{"compound": "Be22Mo", "space_group": "Fd-3m, #227", "method": "r²SCAN", "remark": "metallic, and in good metals electrons carry most of the heat", "bulk over shear modulus": 0.84, "longitudinal sound speed [km/s]": 11.7, "transverse sound speed [km/s]": 7.95, "mean sound speed [km/s]": 8.67, "Debye temperature [K]": 1271, "minimum lattice thermal conductivity [W/(m K)]": 3.7}
{"compound": "SnNb3(PO4)6", "space_group": "R3", "method": "r²SCAN", "bulk over shear modulus": 1.82, "longitudinal sound speed [km/s]": 5.85, "transverse sound speed [km/s]": 3.30, "mean sound speed [km/s]": 3.67, "Debye temperature [K]": 450, "minimum lattice thermal conductivity [W/(m K)]": 1.2}
{"compound": "ZnRu2B", "space_group": "Cmcm, #63", "method": "r²SCAN", "remark": "metallic, and in good metals electrons carry most of the heat", "bulk over shear modulus": 2.10, "longitudinal sound speed [km/s]": 6.32, "transverse sound speed [km/s]": 3.41, "mean sound speed [km/s]": 3.81, "Debye temperature [K]": 499, "minimum lattice thermal conductivity [W/(m K)]": 1.4}
{"compound": "Mn3NiMgO8", "space_group": "R-3m, #166", "method": "r2SCAN+U", "bulk over shear modulus": 1.59, "longitudinal sound speed [km/s]": 6.97, "transverse sound speed [km/s]": 4.08, "mean sound speed [km/s]": 4.52, "Debye temperature [K]": 610, "minimum lattice thermal conductivity [W/(m K)]": 1.7}
{"compound": "ordered Ca3Sb1.5As0.5", "space_group": "P21/c, #14", "method": "r2SCAN+rVV10", "bulk over shear modulus": 2.44, "longitudinal sound speed [km/s]": 4.02, "transverse sound speed [km/s]": 2.07, "mean sound speed [km/s]": 2.32, "Debye temperature [K]": 215, "minimum lattice thermal conductivity [W/(m K)]": 0.44}
{"compound": "CrTa2F12", "space_group": "P-1", "method": "r2SCAN+U+rVV10", "bulk over shear modulus": 1.72, "longitudinal sound speed [km/s]": 2.75, "transverse sound speed [km/s]": 1.57, "mean sound speed [km/s]": 1.75, "Debye temperature [K]": 218, "minimum lattice thermal conductivity [W/(m K)]": 0.58}
{"compound": "Ba3Ga2HfO8", "space_group": "P-3m1", "method": "r²SCAN", "bulk over shear modulus": 1.91, "longitudinal sound speed [km/s]": 5.28, "transverse sound speed [km/s]": 2.93, "mean sound speed [km/s]": 3.27, "Debye temperature [K]": 389, "minimum lattice thermal conductivity [W/(m K)]": 0.99}
{"compound": "Ga8AgY2", "space_group": "P4/mmm, #123", "method": "r²SCAN", "remark": "metallic, and in good metals electrons carry most of the heat", "bulk over shear modulus": 2.19, "longitudinal sound speed [km/s]": 4.21, "transverse sound speed [km/s]": 2.25, "mean sound speed [km/s]": 2.51, "Debye temperature [K]": 279, "minimum lattice thermal conductivity [W/(m K)]": 0.67}